Computed values

Fe (space group Im-3m), in shear on (110) along [1-10], other stresses relaxed by PBEsol → d(Fe–Fe) (most elongated Fe–Fe bond, shear strain γ = 17.5%) 3.088 Å, d(Fe–Fe) (most elongated Fe–Fe bond, shear strain γ = 21%) 3.153 Å, d(Fe–Fe) (most elongated Fe–Fe bond, shear strain γ = 24.5%) 3.215 Å